Computed values

ThRhGeH (P-6m2) / r2SCAN meta-GGA / net spin moment 0.00 μB per atom
Li₃Al₂Nb₃O₁₂ (R3̄) / r2SCAN meta-GGA / formation energy from the elements -2.80 eV per atom
Sr₂Mg₂P₂Te (R3̄m) / r²SCAN+rVV10 / density 3.67 g cm⁻³ / cohesive energy 3.82 eV per atom
beta-VO(PO4) (Pnma) / HSE06 hybrid DFT / net spin moment 0.00 μB per atom
zirconium nitride iodide (ZrNI) (Ama2) / r²SCAN+rVV10 / net spin moment 0.00 μB per atom
SrCdO2 (R-3m) / DD-RSH-CAM with spin-orbit coupling / calculated band gap Eg 4.21 eV
CaInBr₃ (Cmcm) / r2SCAN meta-GGA (remark: without LO-TO splitting) / ω_max(Γ) 209 cm^-1
PdGaSb (F4̄3m) / linear response in PBEsol / λep 0.57
Cr2SeS2 (P-1) / r2SCAN meta-GGA / cell volume per atom 18.2 Å³ per atom
KNaHF (R3m) / HSE06 hybrid DFT / calculated minimum vertical gap between the valence and conduction bands 5.92 eV
NiBe5B2 (I4/mcm) / r2SCAN meta-GGA / formation energy from the elements 0.05 eV per atom
vacancy-ordered double perovskite cesium hexachlorogermanate / HSE06 hybrid DFT / calculated minimum vertical gap between the valence and conduction bands 3.74 eV / density 3.17 g cm⁻³ / energy relative to competing phases -17 meV atom⁻¹; vs lab value: density 3.45 g/cm³ ((NH4)2PtCl6 type, single crystal)
Pb₂SeI₂ (R3̄m) / r²SCAN+rVV10 (remark: without LO-TO splitting) / ω_max(Γ) 136 cm^-1
Pd₃Ga₇ (Im3̄m) / r2SCAN meta-GGA / density 7.92 g cm⁻³ / energy relative to competing phases -14 meV atom⁻¹ / cohesive energy 3.64 eV per atom / DOS at EF 0.20 per eV per atom
Ba2Sn(BO3)2 (C2/m) / r2SCAN meta-GGA / density 5.27 g cm⁻³ / energy relative to competing phases 133 meV atom⁻¹ / cohesive energy 5.92 eV per atom
K₃AgCl₄ (R3m) / r²SCAN+rVV10 / calculated band gap Eg 3.18 eV